Computed values

Boltzmann equation in r2SCAN, with Cd's mass set to 24.3 predicts that Cu2CdSiSe4 (I-42m) (temperature: 300, mass of: Cd, mass: 24.3) has a share of the lattice thermal conductivity that is tunnelling between modes at 300 K by the Boltzmann equation in r2SCAN, with one element's mass changed of 3.16 %, a share of the heat-carrying phonons' scattering that is by four-phonon collisions at 300 K by the Boltzmann equation in r2SCAN, with one element's mass changed of 16.7 %, a free path beyond which half of the heat is carried at 300 K by the Boltzmann equation in r2SCAN, with one element's mass changed of 107.0 nm, a lattice thermal conductivity along a at 300 K by the Boltzmann equation in r2SCAN, with one element's mass changed of 3.88 W/(m K), a lattice thermal conductivity along b at 300 K by the Boltzmann equation in r2SCAN, with one element's mass changed of 3.88 W/(m K) and a lattice thermal conductivity along c at 300 K by the Boltzmann equation in r2SCAN, with one element's mass changed of 3.18 W/(m K).

Boltzmann equation in r2SCAN, with Bi's mass set to 121.8 predicts that Mg4Bi2O9 (P-3c1, trigonal) (temperature: 300, grain: 20, mass of: Bi, mass: 121.8) has a share of the lattice thermal conductivity that is tunnelling between modes at 300 K by the Boltzmann equation in r2SCAN, with one element's mass changed of 4.81 %, a share of the heat-carrying phonons' scattering that is by four-phonon collisions at 300 K by the Boltzmann equation in r2SCAN, with one element's mass changed of 3.0 %, a free path beyond which half of the heat is carried at 300 K by the Boltzmann equation in r2SCAN, with one element's mass changed of 77.8 nm, a lattice thermal conductivity along a at 300 K by the Boltzmann equation in r2SCAN, with one element's mass changed of 8.51 W/(m K), a lattice thermal conductivity along b at 300 K by the Boltzmann equation in r2SCAN, with one element's mass changed of 8.51 W/(m K) and a lattice thermal conductivity along c at 300 K by the Boltzmann equation in r2SCAN, with one element's mass changed of 9.57 W/(m K).

Boltzmann equation in r2SCAN, with Ga's mass set to 114.8 predicts that GaGeO3 (P-31m) (temperature: 300, mass of: Ga, mass: 114.8) has a share of the lattice thermal conductivity that is tunnelling between modes at 300 K by the Boltzmann equation in r2SCAN, with one element's mass changed of 1.17 %, a share of the heat-carrying phonons' scattering that is by four-phonon collisions at 300 K by the Boltzmann equation in r2SCAN, with one element's mass changed of 3.1 %, a free path beyond which half of the heat is carried at 300 K by the Boltzmann equation in r2SCAN, with one element's mass changed of 295.3 nm, a lattice thermal conductivity along a at 300 K by the Boltzmann equation in r2SCAN, with one element's mass changed of 36.01 W/(m K), a lattice thermal conductivity along b at 300 K by the Boltzmann equation in r2SCAN, with one element's mass changed of 36.01 W/(m K) and a lattice thermal conductivity along c at 300 K by the Boltzmann equation in r2SCAN, with one element's mass changed of 18.41 W/(m K).

Boltzmann equation in r2SCAN+rVV10, with S's mass set to 44.9 gives ottemannite Sn2S3 (Pnma, orthorhombic) (temperature: 300, mass of: S, mass: 44.9) a share of the lattice thermal conductivity that is tunnelling between modes at 300 K by the Boltzmann equation in r2SCAN, with one element's mass changed of 7.69 %, a share of the heat-carrying phonons' scattering that is by four-phonon collisions at 300 K by the Boltzmann equation in r2SCAN, with one element's mass changed of 10.5 %, a free path beyond which half of the heat is carried at 300 K by the Boltzmann equation in r2SCAN, with one element's mass changed of 13.7 nm, a lattice thermal conductivity along a at 300 K by the Boltzmann equation in r2SCAN, with one element's mass changed of 0.96 W/(m K), a lattice thermal conductivity along b at 300 K by the Boltzmann equation in r2SCAN, with one element's mass changed of 4.44 W/(m K) and a lattice thermal conductivity along c at 300 K by the Boltzmann equation in r2SCAN, with one element's mass changed of 0.73 W/(m K).

Boltzmann equation in r2SCAN+rVV10, with Hf's mass set to 72.6 gives 1T-HfS2 (temperature: 300, mass of: Hf, mass: 72.6) a share of the lattice thermal conductivity that is tunnelling between modes at 300 K by the Boltzmann equation in r2SCAN, with one element's mass changed of 0.61 %, a share of the heat-carrying phonons' scattering that is by four-phonon collisions at 300 K by the Boltzmann equation in r2SCAN, with one element's mass changed of 5.4 %, a free path beyond which half of the heat is carried at 300 K by the Boltzmann equation in r2SCAN, with one element's mass changed of 86.1 nm, a lattice thermal conductivity along a at 300 K by the Boltzmann equation in r2SCAN, with one element's mass changed of 23.77 W/(m K), a lattice thermal conductivity along b at 300 K by the Boltzmann equation in r2SCAN, with one element's mass changed of 23.77 W/(m K) and a lattice thermal conductivity along c at 300 K by the Boltzmann equation in r2SCAN, with one element's mass changed of 3.81 W/(m K).

Boltzmann equation in r2SCAN, with Al's mass set to 112 predicts that AlZn2LiSe4 (I-42m, tetragonal) (temperature: 300, mass of: Al, mass: 112.0) has a share of the lattice thermal conductivity that is tunnelling between modes at 300 K by the Boltzmann equation in r2SCAN, with one element's mass changed of 0.78 %, a share of the heat-carrying phonons' scattering that is by four-phonon collisions at 300 K by the Boltzmann equation in r2SCAN, with one element's mass changed of 13.5 %, a free path beyond which half of the heat is carried at 300 K by the Boltzmann equation in r2SCAN, with one element's mass changed of 155.6 nm, a lattice thermal conductivity along a at 300 K by the Boltzmann equation in r2SCAN, with one element's mass changed of 10.46 W/(m K), a lattice thermal conductivity along b at 300 K by the Boltzmann equation in r2SCAN, with one element's mass changed of 10.46 W/(m K) and a lattice thermal conductivity along c at 300 K by the Boltzmann equation in r2SCAN, with one element's mass changed of 11.95 W/(m K).

Boltzmann equation in r2SCAN+rVV10, with Hg's mass set to 24.3 predicts that HgMg3Te4 (P-43m, cubic) (temperature: 300, mass of: Hg, mass: 24.3) has a share of the lattice thermal conductivity that is tunnelling between modes at 300 K by the Boltzmann equation in r2SCAN, with one element's mass changed of 2.65 %, a share of the heat-carrying phonons' scattering that is by four-phonon collisions at 300 K by the Boltzmann equation in r2SCAN, with one element's mass changed of 27.1 %, a free path beyond which half of the heat is carried at 300 K by the Boltzmann equation in r2SCAN, with one element's mass changed of 104.5 nm, a lattice thermal conductivity along a at 300 K by the Boltzmann equation in r2SCAN, with one element's mass changed of 5.55 W/(m K), a lattice thermal conductivity along b at 300 K by the Boltzmann equation in r2SCAN, with one element's mass changed of 5.55 W/(m K) and a lattice thermal conductivity along c at 300 K by the Boltzmann equation in r2SCAN, with one element's mass changed of 5.55 W/(m K).

Boltzmann equation in r2SCAN, with O's mass set to 8 predicts that WZnO4 (P2/c, monoclinic) (temperature: 300, mass of: O, mass: 8.0) has a share of the lattice thermal conductivity that is tunnelling between modes at 300 K by the Boltzmann equation in r2SCAN, with one element's mass changed of 6.83 %, a share of the heat-carrying phonons' scattering that is by four-phonon collisions at 300 K by the Boltzmann equation in r2SCAN, with one element's mass changed of 9.1 %, a free path beyond which half of the heat is carried at 300 K by the Boltzmann equation in r2SCAN, with one element's mass changed of 13.8 nm, a lattice thermal conductivity along a at 300 K by the Boltzmann equation in r2SCAN, with one element's mass changed of 4.85 W/(m K), a lattice thermal conductivity along b at 300 K by the Boltzmann equation in r2SCAN, with one element's mass changed of 3.11 W/(m K) and a lattice thermal conductivity along c at 300 K by the Boltzmann equation in r2SCAN, with one element's mass changed of 8.01 W/(m K).

Boltzmann equation in r2SCAN, with Mg's mass set to 72.6 predicts that chalcopyrite MgGeAs2 (temperature: 300, mass of: Mg, mass: 72.6) has a share of the lattice thermal conductivity that is tunnelling between modes at 300 K by the Boltzmann equation in r2SCAN, with one element's mass changed of 1.22 %, a share of the heat-carrying phonons' scattering that is by four-phonon collisions at 300 K by the Boltzmann equation in r2SCAN, with one element's mass changed of 8.7 %, a free path beyond which half of the heat is carried at 300 K by the Boltzmann equation in r2SCAN, with one element's mass changed of 162.3 nm, a lattice thermal conductivity along a at 300 K by the Boltzmann equation in r2SCAN, with one element's mass changed of 11.87 W/(m K), a lattice thermal conductivity along b at 300 K by the Boltzmann equation in r2SCAN, with one element's mass changed of 11.87 W/(m K) and a lattice thermal conductivity along c at 300 K by the Boltzmann equation in r2SCAN, with one element's mass changed of 12.15 W/(m K).

Boltzmann equation in r2SCAN, with Hg's mass set to 112.4 predicts that BeHgSe2 (I-42d, tetragonal) (temperature: 300, mass of: Hg, mass: 112.4) has a share of the lattice thermal conductivity that is tunnelling between modes at 300 K by the Boltzmann equation in r2SCAN, with one element's mass changed of 7.00 %, a share of the heat-carrying phonons' scattering that is by four-phonon collisions at 300 K by the Boltzmann equation in r2SCAN, with one element's mass changed of 25.0 %, a free path beyond which half of the heat is carried at 300 K by the Boltzmann equation in r2SCAN, with one element's mass changed of 73.4 nm, a lattice thermal conductivity along a at 300 K by the Boltzmann equation in r2SCAN, with one element's mass changed of 2.16 W/(m K), a lattice thermal conductivity along b at 300 K by the Boltzmann equation in r2SCAN, with one element's mass changed of 2.16 W/(m K) and a lattice thermal conductivity along c at 300 K by the Boltzmann equation in r2SCAN, with one element's mass changed of 1.96 W/(m K).

Boltzmann equation in r2SCAN, with Te's mass set to 96 predicts that Y6TeO12 (R-3, rhombohedral) (temperature: 300, mass of: Te, mass: 96.0) has a share of the lattice thermal conductivity that is tunnelling between modes at 300 K by the Boltzmann equation in r2SCAN, with one element's mass changed of 6.77 %, a share of the heat-carrying phonons' scattering that is by four-phonon collisions at 300 K by the Boltzmann equation in r2SCAN, with one element's mass changed of 6.3 %, a free path beyond which half of the heat is carried at 300 K by the Boltzmann equation in r2SCAN, with one element's mass changed of 49.0 nm, a lattice thermal conductivity along a at 300 K by the Boltzmann equation in r2SCAN, with one element's mass changed of 5.69 W/(m K), a lattice thermal conductivity along b at 300 K by the Boltzmann equation in r2SCAN, with one element's mass changed of 5.69 W/(m K) and a lattice thermal conductivity along c at 300 K by the Boltzmann equation in r2SCAN, with one element's mass changed of 7.43 W/(m K).

Boltzmann equation in r2SCAN, with Nb's mass set to 180.9 gives Nb8BaO14 (Pbam, orthorhombic) (temperature: 300, mass of: Nb, mass: 180.9) a share of the lattice thermal conductivity that is tunnelling between modes at 300 K by the Boltzmann equation in r2SCAN, with one element's mass changed of 5.76 %, a share of the heat-carrying phonons' scattering that is by four-phonon collisions at 300 K by the Boltzmann equation in r2SCAN, with one element's mass changed of 3.9 %, a free path beyond which half of the heat is carried at 300 K by the Boltzmann equation in r2SCAN, with one element's mass changed of 73.2 nm, a lattice thermal conductivity along a at 300 K by the Boltzmann equation in r2SCAN, with one element's mass changed of 4.99 W/(m K), a lattice thermal conductivity along b at 300 K by the Boltzmann equation in r2SCAN, with one element's mass changed of 6.66 W/(m K) and a lattice thermal conductivity along c at 300 K by the Boltzmann equation in r2SCAN, with one element's mass changed of 8.06 W/(m K).

Boltzmann equation in r2SCAN, with As's mass set to 31 predicts that BeGeAsP (Cc, monoclinic) (temperature: 300, mass of: As, mass: 31.0) has a share of the lattice thermal conductivity that is tunnelling between modes at 300 K by the Boltzmann equation in r2SCAN, with one element's mass changed of 0.13 %, a share of the heat-carrying phonons' scattering that is by four-phonon collisions at 300 K by the Boltzmann equation in r2SCAN, with one element's mass changed of 5.2 %, a free path beyond which half of the heat is carried at 300 K by the Boltzmann equation in r2SCAN, with one element's mass changed of 385.0 nm, a lattice thermal conductivity along a at 300 K by the Boltzmann equation in r2SCAN, with one element's mass changed of 49.75 W/(m K), a lattice thermal conductivity along b at 300 K by the Boltzmann equation in r2SCAN, with one element's mass changed of 52.13 W/(m K) and a lattice thermal conductivity along c at 300 K by the Boltzmann equation in r2SCAN, with one element's mass changed of 51.26 W/(m K).

Boltzmann equation in r2SCAN, with Cd's mass set to 65.4 gives Ta2Cd4O9 (P-3c1, trigonal) (temperature: 300, mass of: Cd, mass: 65.4) a share of the lattice thermal conductivity that is tunnelling between modes at 300 K by the Boltzmann equation in r2SCAN, with one element's mass changed of 13.82 %, a share of the heat-carrying phonons' scattering that is by four-phonon collisions at 300 K by the Boltzmann equation in r2SCAN, with one element's mass changed of 8.6 %, a free path beyond which half of the heat is carried at 300 K by the Boltzmann equation in r2SCAN, with one element's mass changed of 34.1 nm, a lattice thermal conductivity along a at 300 K by the Boltzmann equation in r2SCAN, with one element's mass changed of 3.83 W/(m K), a lattice thermal conductivity along b at 300 K by the Boltzmann equation in r2SCAN, with one element's mass changed of 3.83 W/(m K) and a lattice thermal conductivity along c at 300 K by the Boltzmann equation in r2SCAN, with one element's mass changed of 4.14 W/(m K).

Boltzmann equation in r2SCAN, with Zn's mass set to 24.3 predicts that Ti2ZnMgO6 (R3, rhombohedral) (temperature: 300, mass of: Zn, mass: 24.3) has a share of the lattice thermal conductivity that is tunnelling between modes at 300 K by the Boltzmann equation in r2SCAN, with one element's mass changed of 7.58 %, a share of the heat-carrying phonons' scattering that is by four-phonon collisions at 300 K by the Boltzmann equation in r2SCAN, with one element's mass changed of 8.7 %, a free path beyond which half of the heat is carried at 300 K by the Boltzmann equation in r2SCAN, with one element's mass changed of 42.0 nm, a lattice thermal conductivity along a at 300 K by the Boltzmann equation in r2SCAN, with one element's mass changed of 8.54 W/(m K), a lattice thermal conductivity along b at 300 K by the Boltzmann equation in r2SCAN, with one element's mass changed of 8.54 W/(m K) and a lattice thermal conductivity along c at 300 K by the Boltzmann equation in r2SCAN, with one element's mass changed of 7.55 W/(m K).

Boltzmann equation in r2SCAN+D4, with Te's mass set to 79 predicts that SiTe (Cmc21, orthorhombic) (temperature: 300, mass of: Te, mass: 79.0) has a share of the lattice thermal conductivity that is tunnelling between modes at 300 K by the Boltzmann equation in r2SCAN, with one element's mass changed of 0.33 %, a share of the heat-carrying phonons' scattering that is by four-phonon collisions at 300 K by the Boltzmann equation in r2SCAN, with one element's mass changed of 10.2 %, a free path beyond which half of the heat is carried at 300 K by the Boltzmann equation in r2SCAN, with one element's mass changed of 33.4 nm, a lattice thermal conductivity along a at 300 K by the Boltzmann equation in r2SCAN, with one element's mass changed of 15.83 W/(m K), a lattice thermal conductivity along b at 300 K by the Boltzmann equation in r2SCAN, with one element's mass changed of 1.47 W/(m K) and a lattice thermal conductivity along c at 300 K by the Boltzmann equation in r2SCAN, with one element's mass changed of 16.79 W/(m K).

Boltzmann equation in r2SCAN+rVV10, with As's mass set to 31 predicts that SnMgAsP (I212121, orthorhombic) (temperature: 300, mass of: As, mass: 31.0) has a share of the lattice thermal conductivity that is tunnelling between modes at 300 K by the Boltzmann equation in r2SCAN, with one element's mass changed of 0.63 %, a share of the heat-carrying phonons' scattering that is by four-phonon collisions at 300 K by the Boltzmann equation in r2SCAN, with one element's mass changed of 9.1 %, a free path beyond which half of the heat is carried at 300 K by the Boltzmann equation in r2SCAN, with one element's mass changed of 234.7 nm, a lattice thermal conductivity along a at 300 K by the Boltzmann equation in r2SCAN, with one element's mass changed of 14.78 W/(m K), a lattice thermal conductivity along b at 300 K by the Boltzmann equation in r2SCAN, with one element's mass changed of 15.55 W/(m K) and a lattice thermal conductivity along c at 300 K by the Boltzmann equation in r2SCAN, with one element's mass changed of 16.94 W/(m K).

Boltzmann equation in r2SCAN, with Mg's mass set to 300 gives SnMgP2 (I-42d, tetragonal) (temperature: 300, mass of: Mg, mass: 300.0) a share of the lattice thermal conductivity that is tunnelling between modes at 300 K by the Boltzmann equation in r2SCAN, with one element's mass changed of 0.81 %, a share of the heat-carrying phonons' scattering that is by four-phonon collisions at 300 K by the Boltzmann equation in r2SCAN, with one element's mass changed of 8.6 %, a free path beyond which half of the heat is carried at 300 K by the Boltzmann equation in r2SCAN, with one element's mass changed of 565.6 nm, a lattice thermal conductivity along a at 300 K by the Boltzmann equation in r2SCAN, with one element's mass changed of 12.60 W/(m K), a lattice thermal conductivity along b at 300 K by the Boltzmann equation in r2SCAN, with one element's mass changed of 12.60 W/(m K) and a lattice thermal conductivity along c at 300 K by the Boltzmann equation in r2SCAN, with one element's mass changed of 13.45 W/(m K).

Boltzmann equation in r2SCAN, with B's mass set to 27 predicts that InCu2BS4 (I-4, tetragonal) (temperature: 300, mass of: B, mass: 27.0) has a share of the lattice thermal conductivity that is tunnelling between modes at 300 K by the Boltzmann equation in r2SCAN, with one element's mass changed of 3.63 %, a share of the heat-carrying phonons' scattering that is by four-phonon collisions at 300 K by the Boltzmann equation in r2SCAN, with one element's mass changed of 11.6 %, a free path beyond which half of the heat is carried at 300 K by the Boltzmann equation in r2SCAN, with one element's mass changed of 64.0 nm, a lattice thermal conductivity along a at 300 K by the Boltzmann equation in r2SCAN, with one element's mass changed of 4.16 W/(m K), a lattice thermal conductivity along b at 300 K by the Boltzmann equation in r2SCAN, with one element's mass changed of 4.16 W/(m K) and a lattice thermal conductivity along c at 300 K by the Boltzmann equation in r2SCAN, with one element's mass changed of 4.13 W/(m K).

Boltzmann equation in r2SCAN, with Sb's mass set to 74.9 gives AlGaSb2 (R3m, rhombohedral) (temperature: 300, mass of: Sb, mass: 74.9) a share of the lattice thermal conductivity that is tunnelling between modes at 300 K by the Boltzmann equation in r2SCAN, with one element's mass changed of 0.17 %, a share of the heat-carrying phonons' scattering that is by four-phonon collisions at 300 K by the Boltzmann equation in r2SCAN, with one element's mass changed of 11.9 %, a free path beyond which half of the heat is carried at 300 K by the Boltzmann equation in r2SCAN, with one element's mass changed of 247.4 nm, a lattice thermal conductivity along a at 300 K by the Boltzmann equation in r2SCAN, with one element's mass changed of 33.86 W/(m K), a lattice thermal conductivity along b at 300 K by the Boltzmann equation in r2SCAN, with one element's mass changed of 33.86 W/(m K) and a lattice thermal conductivity along c at 300 K by the Boltzmann equation in r2SCAN, with one element's mass changed of 27.74 W/(m K).

Boltzmann equation in r2SCAN+rVV10, with Mg's mass set to 6 gives rock-salt MgSe (Fm-3m, cubic) (temperature: 300, grain: 20, mass of: Mg, mass: 6.0) a share of the lattice thermal conductivity that is tunnelling between modes at 300 K by the Boltzmann equation in r2SCAN, with one element's mass changed of 0.74 %, a share of the heat-carrying phonons' scattering that is by four-phonon collisions at 300 K by the Boltzmann equation in r2SCAN, with one element's mass changed of 19.3 %, a free path beyond which half of the heat is carried at 300 K by the Boltzmann equation in r2SCAN, with one element's mass changed of 89.1 nm, a lattice thermal conductivity along a at 300 K by the Boltzmann equation in r2SCAN, with one element's mass changed of 17.06 W/(m K), a lattice thermal conductivity along b at 300 K by the Boltzmann equation in r2SCAN, with one element's mass changed of 17.06 W/(m K) and a lattice thermal conductivity along c at 300 K by the Boltzmann equation in r2SCAN, with one element's mass changed of 17.06 W/(m K).

Boltzmann equation in r2SCAN, with Se's mass set to 127.6 predicts that Ga2Cu2TeSe3 (C2, monoclinic) (temperature: 300, mass of: Se, mass: 127.6) has a share of the lattice thermal conductivity that is tunnelling between modes at 300 K by the Boltzmann equation in r2SCAN, with one element's mass changed of 1.12 %, a share of the heat-carrying phonons' scattering that is by four-phonon collisions at 300 K by the Boltzmann equation in r2SCAN, with one element's mass changed of 16.2 %, a free path beyond which half of the heat is carried at 300 K by the Boltzmann equation in r2SCAN, with one element's mass changed of 129.1 nm, a lattice thermal conductivity along a at 300 K by the Boltzmann equation in r2SCAN, with one element's mass changed of 8.72 W/(m K), a lattice thermal conductivity along b at 300 K by the Boltzmann equation in r2SCAN, with one element's mass changed of 7.89 W/(m K) and a lattice thermal conductivity along c at 300 K by the Boltzmann equation in r2SCAN, with one element's mass changed of 8.31 W/(m K).

Boltzmann equation in r2SCAN+rVV10, with Mg's mass set to 112.3 predicts that MgZnSeS (P3m1) (temperature: 300, mass of: Mg, mass: 112.3) has a share of the lattice thermal conductivity that is tunnelling between modes at 300 K by the Boltzmann equation in r2SCAN, with one element's mass changed of 0.29 %, a share of the heat-carrying phonons' scattering that is by four-phonon collisions at 300 K by the Boltzmann equation in r2SCAN, with one element's mass changed of 15.8 %, a free path beyond which half of the heat is carried at 300 K by the Boltzmann equation in r2SCAN, with one element's mass changed of 159.8 nm, a lattice thermal conductivity along a at 300 K by the Boltzmann equation in r2SCAN, with one element's mass changed of 17.20 W/(m K), a lattice thermal conductivity along b at 300 K by the Boltzmann equation in r2SCAN, with one element's mass changed of 17.20 W/(m K) and a lattice thermal conductivity along c at 300 K by the Boltzmann equation in r2SCAN, with one element's mass changed of 13.61 W/(m K).

Boltzmann equation in r2SCAN, with Be's mass set to 6.4 gives zinc-blende BeS (F-43m) (temperature: 300, mass of: Be, mass: 6.4) a share of the lattice thermal conductivity that is tunnelling between modes at 300 K by the Boltzmann equation in r2SCAN, with one element's mass changed of 0.00 %, a share of the heat-carrying phonons' scattering that is by four-phonon collisions at 300 K by the Boltzmann equation in r2SCAN, with one element's mass changed of 9.0 %, a free path beyond which half of the heat is carried at 300 K by the Boltzmann equation in r2SCAN, with one element's mass changed of 263.2 nm, a lattice thermal conductivity along a at 300 K by the Boltzmann equation in r2SCAN, with one element's mass changed of 228.42 W/(m K), a lattice thermal conductivity along b at 300 K by the Boltzmann equation in r2SCAN, with one element's mass changed of 228.42 W/(m K) and a lattice thermal conductivity along c at 300 K by the Boltzmann equation in r2SCAN, with one element's mass changed of 228.42 W/(m K).

Boltzmann equation in r2SCAN, with Lu's mass set to 27 predicts that delafossite AgLuO2 (R-3m, rhombohedral) (temperature: 300, grain: 50, mass of: Lu, mass: 27.0) has a share of the lattice thermal conductivity that is tunnelling between modes at 300 K by the Boltzmann equation in r2SCAN, with one element's mass changed of 0.84 %, a share of the heat-carrying phonons' scattering that is by four-phonon collisions at 300 K by the Boltzmann equation in r2SCAN, with one element's mass changed of 17.0 %, a free path beyond which half of the heat is carried at 300 K by the Boltzmann equation in r2SCAN, with one element's mass changed of 29.0 nm, a lattice thermal conductivity along a at 300 K by the Boltzmann equation in r2SCAN, with one element's mass changed of 21.61 W/(m K), a lattice thermal conductivity along b at 300 K by the Boltzmann equation in r2SCAN, with one element's mass changed of 21.61 W/(m K) and a lattice thermal conductivity along c at 300 K by the Boltzmann equation in r2SCAN, with one element's mass changed of 21.48 W/(m K).

Boltzmann equation in r2SCAN+rVV10, with Hg's mass set to 65.4 gives Zn3HgTe4 (I-42m, tetragonal) (temperature: 300, mass of: Hg, mass: 65.4) a share of the lattice thermal conductivity that is tunnelling between modes at 300 K by the Boltzmann equation in r2SCAN, with one element's mass changed of 2.21 %, a share of the heat-carrying phonons' scattering that is by four-phonon collisions at 300 K by the Boltzmann equation in r2SCAN, with one element's mass changed of 31.1 %, a free path beyond which half of the heat is carried at 300 K by the Boltzmann equation in r2SCAN, with one element's mass changed of 128.5 nm, a lattice thermal conductivity along a at 300 K by the Boltzmann equation in r2SCAN, with one element's mass changed of 5.97 W/(m K), a lattice thermal conductivity along b at 300 K by the Boltzmann equation in r2SCAN, with one element's mass changed of 5.97 W/(m K) and a lattice thermal conductivity along c at 300 K by the Boltzmann equation in r2SCAN, with one element's mass changed of 5.29 W/(m K).

Boltzmann equation in r2SCAN+rVV10, with Cd's mass set to 24.3 gives Zn2CdMgTe4 (I-4, tetragonal) (temperature: 300, mass of: Cd, mass: 24.3) a share of the lattice thermal conductivity that is tunnelling between modes at 300 K by the Boltzmann equation in r2SCAN, with one element's mass changed of 0.82 %, a share of the heat-carrying phonons' scattering that is by four-phonon collisions at 300 K by the Boltzmann equation in r2SCAN, with one element's mass changed of 22.1 %, a free path beyond which half of the heat is carried at 300 K by the Boltzmann equation in r2SCAN, with one element's mass changed of 317.5 nm, a lattice thermal conductivity along a at 300 K by the Boltzmann equation in r2SCAN, with one element's mass changed of 10.61 W/(m K), a lattice thermal conductivity along b at 300 K by the Boltzmann equation in r2SCAN, with one element's mass changed of 10.61 W/(m K) and a lattice thermal conductivity along c at 300 K by the Boltzmann equation in r2SCAN, with one element's mass changed of 10.70 W/(m K).

Boltzmann equation in r2SCAN+rVV10, with Be's mass set to 200.6 gives BeMgSe2 (I-42d, tetragonal) (temperature: 300, mass of: Be, mass: 200.6) a share of the lattice thermal conductivity that is tunnelling between modes at 300 K by the Boltzmann equation in r2SCAN, with one element's mass changed of 1.38 %, a share of the heat-carrying phonons' scattering that is by four-phonon collisions at 300 K by the Boltzmann equation in r2SCAN, with one element's mass changed of 5.9 %, a free path beyond which half of the heat is carried at 300 K by the Boltzmann equation in r2SCAN, with one element's mass changed of 132.1 nm, a lattice thermal conductivity along a at 300 K by the Boltzmann equation in r2SCAN, with one element's mass changed of 7.55 W/(m K), a lattice thermal conductivity along b at 300 K by the Boltzmann equation in r2SCAN, with one element's mass changed of 7.55 W/(m K) and a lattice thermal conductivity along c at 300 K by the Boltzmann equation in r2SCAN, with one element's mass changed of 7.76 W/(m K).

Boltzmann equation in r2SCAN+rVV10, with Mg's mass set to 65.4 predicts that Zn3MgTe4 (I-42m, tetragonal) (temperature: 300, mass of: Mg, mass: 65.4) has a share of the lattice thermal conductivity that is tunnelling between modes at 300 K by the Boltzmann equation in r2SCAN, with one element's mass changed of 1.06 %, a share of the heat-carrying phonons' scattering that is by four-phonon collisions at 300 K by the Boltzmann equation in r2SCAN, with one element's mass changed of 20.9 %, a free path beyond which half of the heat is carried at 300 K by the Boltzmann equation in r2SCAN, with one element's mass changed of 318.9 nm, a lattice thermal conductivity along a at 300 K by the Boltzmann equation in r2SCAN, with one element's mass changed of 12.44 W/(m K), a lattice thermal conductivity along b at 300 K by the Boltzmann equation in r2SCAN, with one element's mass changed of 12.44 W/(m K) and a lattice thermal conductivity along c at 300 K by the Boltzmann equation in r2SCAN, with one element's mass changed of 11.94 W/(m K).

Boltzmann equation in r2SCAN, with Mg's mass set to 112.4 predicts that clinopyroxene MgGeO3 (temperature: 300, mass of: Mg, mass: 112.4) has a share of the lattice thermal conductivity that is tunnelling between modes at 300 K by the Boltzmann equation in r2SCAN, with one element's mass changed of 4.00 %, a share of the heat-carrying phonons' scattering that is by four-phonon collisions at 300 K by the Boltzmann equation in r2SCAN, with one element's mass changed of 4.0 %, a free path beyond which half of the heat is carried at 300 K by the Boltzmann equation in r2SCAN, with one element's mass changed of 94.8 nm, a lattice thermal conductivity along a at 300 K by the Boltzmann equation in r2SCAN, with one element's mass changed of 7.87 W/(m K), a lattice thermal conductivity along b at 300 K by the Boltzmann equation in r2SCAN, with one element's mass changed of 8.77 W/(m K) and a lattice thermal conductivity along c at 300 K by the Boltzmann equation in r2SCAN, with one element's mass changed of 10.41 W/(m K).

Boltzmann equation in r2SCAN+rVV10, with Ag's mass set to 63.5 predicts that AgPN2 (I-42d, tetragonal) (temperature: 300, mass of: Ag, mass: 63.5) has a share of the lattice thermal conductivity that is tunnelling between modes at 300 K by the Boltzmann equation in r2SCAN, with one element's mass changed of 3.00 %, a share of the heat-carrying phonons' scattering that is by four-phonon collisions at 300 K by the Boltzmann equation in r2SCAN, with one element's mass changed of 15.0 %, a free path beyond which half of the heat is carried at 300 K by the Boltzmann equation in r2SCAN, with one element's mass changed of 119.1 nm, a lattice thermal conductivity along a at 300 K by the Boltzmann equation in r2SCAN, with one element's mass changed of 14.12 W/(m K), a lattice thermal conductivity along b at 300 K by the Boltzmann equation in r2SCAN, with one element's mass changed of 14.12 W/(m K) and a lattice thermal conductivity along c at 300 K by the Boltzmann equation in r2SCAN, with one element's mass changed of 14.16 W/(m K).

Boltzmann equation in r2SCAN, with Cu's mass set to 200 predicts that Pt2CuS4 (P2/m, monoclinic) (temperature: 300, mass of: Cu, mass: 200.0) has a share of the lattice thermal conductivity that is tunnelling between modes at 300 K by the Boltzmann equation in r2SCAN, with one element's mass changed of 2.99 %, a share of the heat-carrying phonons' scattering that is by four-phonon collisions at 300 K by the Boltzmann equation in r2SCAN, with one element's mass changed of 8.8 %, a free path beyond which half of the heat is carried at 300 K by the Boltzmann equation in r2SCAN, with one element's mass changed of 80.9 nm, a lattice thermal conductivity along a at 300 K by the Boltzmann equation in r2SCAN, with one element's mass changed of 5.57 W/(m K), a lattice thermal conductivity along b at 300 K by the Boltzmann equation in r2SCAN, with one element's mass changed of 4.77 W/(m K) and a lattice thermal conductivity along c at 300 K by the Boltzmann equation in r2SCAN, with one element's mass changed of 4.20 W/(m K).